Calculated properties

- vitreous As2Se3, reaction Se-Se + HCl → Se-Cl + H-Se of one molecule with one Se-Se bond, at one 2.35 Å bond picked for a low transition state and for a low product, with the attacked Se bonded to 1 Se and 1 As, and the leaving Se to 1 Se and 1 As at an angle of 92° to the bond, with the molecule beside it, before it reacts: r2SCAN+rVV10 (remark: a learned potential made the glass) Bader charge of the attacked Se -0.17 e, Bader charge of the leaving Se -0.20 e, Bader charge of the molecule's Cl -0.41 e, Bader charge of the transferred H 0.31 e